r²SCAN gives Ta3C2 in R-3m a phonon-limited resistivity at 300 K of 14.0 μΩ cm.